DFT-LDA gives the (11-20) surface of cobalt nickel silicide (CoNiSi$_{4}$) [R-3m, No. 166] (3.8 Å thick film) (remark: doubtful: it includes the strain energy of another functional's geometry) a surface energy γ of 1.84 J/m2. GGA-PBEsol predicts that a neutral $\mathrm{V_{Al}}$ center in ZnCdGaAl$_{3}$O$_{8}$ [R3m, No. 160] (28-atom simulation cell, with respect to the elemental phases) has an E$_{form}$ of 11.58 eV. PET-MAD-S 1.6 (machine-learned potential) predicts that a $\mathrm{Sn_{Bi}}$ center in sodium bismuth hydride (NaBiH$_{6}$) [R-3, No. 148] (sublattice concentration 1/4) (remark: doubtful: it relaxed to a cell whose proportions differ from the given one's by over 8%) has a ΔE$_{sub}$ of -1.20 eV. WC predicts that GeHfO$_{4}$ [Cmmm, No. 65] has a theoretical VBM–CBM gap of 1.38 eV. PW91 gives the (010) surface of Hf5NbC6 [C2/m] (14.7 Å film) (remark: doubtful: it includes the strain energy of another functional's geometry) a surface energy γ of 3.58 J/m2. DFT-LDA gives the (001) surface of MnP-type platinum monogermanide (9.1 Å thick film) an electronic density of states near the Fermi level (within about 0.2 eV) of 0.468 states/eV per atom. PBE+D3(BJ) predicts that a 2D form of Hf$_{2}$Te$_{3}$S$_{3}$ [Pm, No. 6] (N = 2 layers) (remark: doubtful) has an electron work function of 4.68 eV. PET-MAD-S 1.6 (machine-learned potential) gives In substituting for Sn in BeSnAs2 [R3m] (1 in 7) a ΔE$_{sub}$ of -0.23 eV. GGA-PBEsol predicts that the (100) surface of Si$_{3}$C$_{2}$Ge [C2, No. 5] (14.9 Å thick film) has an electron affinity (EA) of 4.98 eV. PBE+D3 predicts that the (11-20) surface of Na$_{6}$SbBi [P-6m2, No. 187] (10.9 Å thick film) (remark: doubtful: it includes the strain energy of another functional's geometry) has a surface energy γ of 0.49 J/m2. MACE-MPA-0 (machine-learned potential) gives the (001) surface of Pt2Mo-type VNi$_{2}$ [Immm, No. 71] (3.7 Å thick film) a surface energy γ of 2.54 J/m2. GGA-PBE predicts that the (11-20) surface of Pt-Cu-Al compound PtCuAl$_{3}$ [P3m1, No. 156] (8.5 Å thick film) has an electron work function of 4.64 eV. PBE+D3(BJ) predicts that Mg$_{2}$SiSe$_{6}$S [R3, No. 146] has an incompressibility of 30 GPa. r2SCAN+D3(BJ) predicts that hafnium zirconium selenide (HfZrSe$_{4}$) [C2/m, No. 12] has an avg. interlayer spacing of 6.182 Å. LAK predicts that a neutral $\mathrm{V_{Ge}}$ center (6-fold site) in SnGe$_{5}$N$_{8}$ [F-43m, No. 216] (28-atom host supercell) has a net spin magnetic moment per cell of 4 Bohr magnetons and a largest atomic spin magnetic moment of 0.527 Bohr magnetons. rVV10 gives a neutral $\mathrm{Ge_{Bi}}$ center (site 2 of 2) in GeBi$_{2}$Te$_{4}$ [R3m, No. 160] (28-atom simulation cell, with respect to the elemental phases) an E$_{form}$ of 0.35 eV.